vdW-DF2 gives a (11$\bar{2}$0)-oriented MgSc$_{2}$Se surface (R$\bar{3}$m, no. 166) (9.0 Å film) an electronic DOS in a window of about ±0.2 eV centered on the Fermi energy of 0.960 states/eV per atom. r²SCAN+D3(BJ) predicts that Hf3TaSe8 (P2/m) has a formation energy per atom of -1.37 eV per atom. DFT-PBEsol predicts that Zr$_{2}$TiMoZn$_{2}$ (Cmmm, no. 65) has a longitudinal wave speed c$_{L}$ in a polycrystal of 5.140 km s⁻¹, a transverse acoustic velocity v$_{T}$ in polycrystalline form of 2.576 km s⁻¹ and a Debye temperature from elastic constants of 334.7 K. DFT-r2SCAN gives HfZr$_{2}$Ru$_{3}$Ge$_{2}$Si (Amm2, no. 38) (remark: doubtful: the cell and its end members may not have kept one structure) a mixing energy relative to Hf$_{3}$Ru$_{3}$Ge$_{2}$Si and Zr$_{3}$Ru$_{3}$Ge$_{2}$Si in the P$\bar{6}$2m structure of 0.195 meV atom⁻¹. DFT-HSE06 predicts that a neutral V vacancy in VTaO4 (P2/c) (24-atom cell) (remark: doubtful) has a theoretical largest eigenvalue gap in the neighborhood of the Fermi level of 2.182 eV. DFT-HSE06 gives a neutral Ga vacancy (V$_{\mathrm{Ga}}$) (site 1 of 6) in a sheet of Ga$_{6}$Se$_{5}$S (36-atom cell) (remark: doubtful) a work function of 6.21 eV. DFT-HSE06 gives a (10$\bar{1}$0)-oriented Ba$_{2}$CuZn surface (P6$_{3}$/mmc, no. 194) (11.6 Å film) (remark: doubtful: the k-mesh, or the interpolation on it, may be too coarse) an electronic DOS in a window of about ±0.2 eV centered on the Fermi energy of 0.726 states/eV per atom. PET-MAD-S 1.6 (machine-learned potential) gives a neutral P vacancy in Sr4SnP (P4/mmm) (24-atom cell, from the pure elements) a defect formation energy of 3.81 eV. r²SCAN+rVV10 predicts that La$_{3}$Pt$_{2}$NiZnSn$_{2}$ (Amm2, no. 38) has a formation energy per atom of -0.93 eV per atom. DFT-HSE06 predicts that a neutral Hf-on-Te antisite (Hf$_{\mathrm{Te}}$) (next to 1 Hf and 2 Zr) in a sheet of HfZrS$_{2}$Te$_{2}$ (36-atom cell) has a theoretical largest eigenvalue gap in the neighborhood of the Fermi level of 0.351 eV and a theoretical energy of the lowest unoccupied state relative to the highest occupied state of 0.235 eV. PBEsol+D3(BJ) gives Al3In3P2As3Sb (Pmm2) a theoretical E$_{gap}$ of 0.47 eV. AM05 gives a neutral Cs vacancy (V$_{\mathrm{Cs}}$) in CsPdTe (C2/m, no. 12) (36-atom cell) an electronic DOS in a window of about ±0.4 eV centered on the Fermi energy of 0.524 states/eV per atom. DFT-HSE06 gives MgPbSnSe$_{3}$ (P3m1, no. 156) an average volume per atom of 25.8 Å³/atom. r²SCAN+SOC predicts that HfTi$_{2}$Mo$_{9}$ (Immm, no. 71) has a formation energy per atom of -0.11 eV per atom. DFT-r2SCAN predicts that a neutral Co vacancy (V$_{\mathrm{Co}}$) in La$_{2}$Co$_{2}$GeSi (P4mm, no. 99) (24-atom cell) (remark: doubtful) has an electronic DOS in a window of about ±0.4 eV centered on the Fermi energy of 0.620 states/eV per atom, a degree of spin polarisation around E$_{F}$ of 2.08 %, a net μ$_{spin}$ per cell of 3.939 Bohr magnetons and a maximum spin magnetic moment on a single atom of 1.135 Bohr magnetons. DFT-PBEsol predicts that Se on the O site (Se$_{\mathrm{O}}$) in tetragonal spinel CuRh$_{2}$O$_{4}$ (1 in 16) (remark: doubtful) has a substitution energy E$_{sub}$ of 1.78 eV. r²SCAN+SOC predicts that a neutral N vacancy (site 2 of 3) in Ta4WC2N3 (Cm) (30-atom cell) has an electronic DOS in a window of about ±0.4 eV centered on the Fermi energy of 0.304 states/eV per atom. DFT-r2SCAN predicts that Pd2Sn4Sb (R-3m) has an electronic DOS in a window of about ±0.2 eV centered on the Fermi energy of 0.485 states/eV per atom. DD-r²SCANH gives BiAlO$_{3}$ (P4mm, no. 99) a theoretical largest eigenvalue gap in the neighborhood of the Fermi level of 3.565 eV and a theoretical energy of the lowest unoccupied state relative to the highest occupied state of 3.565 eV. DFT-HSE06 predicts that Bi on the Se site (Bi$_{\mathrm{Se}}$) (site 6 of 7) in W$_{3}$MoSSe$_{7}$ (Pm, no. 6) (1 in 14) (remark: doubtful: the moment doesn't fit the electron count, so bands are partly filled on this k-mesh) has a theoretical largest eigenvalue gap in the neighborhood of the Fermi level of 0.996 eV, a theoretical energy of the lowest unoccupied state relative to the highest occupied state of 0.000 eV, a net μ$_{spin}$ per cell of 0.500 Bohr magnetons and a maximum spin magnetic moment on a single atom of 0.092 Bohr magnetons. DFT-r2SCAN predicts that neutral interstitial Ga (Ga$_{\mathrm{i}}$) in Zr$_{2}$GaN (P6$_{3}$/mmc, no. 194) (32-atom cell, from the pure elements) (remark: doubtful) has a defect formation energy of -0.12 eV. DFT-r2SCAN gives Pd on the Ag site (Pd$_{\mathrm{Ag}}$) (next to 8 Ag and 4 Al) in Ag$_{3}$Al (C2/c, no. 15) (1 in 24) an electronic DOS in a window of about ±0.4 eV centered on the Fermi energy of 0.282 states/eV per atom. DFT-HSE06 gives a (010)-oriented Hf$_{6}$CoPd$_{2}$ surface (Amm2, no. 38) (6.9 Å film) a work function of 4.00 eV. PET-OMat-S (machine-learned potential) predicts that a (110)-oriented Cs$_{2}$GeBr$_{6}$ surface (Fm$\bar{3}$m, no. 225) (11.3 Å film) has a surface energy γ of 0.06 J/m².